Compound, Space group, Theory, Result
InZr3N, Pm-3m, r²SCAN, net magnetic moment 0.00 μB per atom
ScMg16BiO19, P21/m, r2SCAN+U, density 4.07 g/cm³; energy above competing phases 33 meV/atom